First-principles data

AuNiIn in No. 216
functional: r2SCAN
DOS near EF (about ±0.2 eV): 0.645 states/eV per atom
mean Fermi velocity ⟨vF⟩: 6.539 10⁵ m/s

Cu5Sn in No. 155, in the Cu5Ge lattice
functional: SOGGA
DOS near EF (about ±0.2 eV): 0.260 states/eV per atom

Ta2SiP in No. 99, in the W2SiP lattice
functional: r2SCAN-L
DOS near EF (about ±0.2 eV): 0.447 states/eV per atom
mean Fermi velocity ⟨vF⟩: 4.424 10⁵ m/s

MgScPt in No. 107, in the MgScNi lattice
functional: HSE06
DOS near EF (about ±0.2 eV): 0.436 states/eV per atom
mean Fermi velocity ⟨vF⟩: 6.481 10⁵ m/s